Crystal, Space group, Method, Remark, Mixing energy relative to Sc3In2N5 and Sc3Al2N5 in the Immm structure [meV/atom]
Sc3AlInN5, Imm2, r²SCAN, doubtful: it includes the strain energy of another functional's geometry, 11.21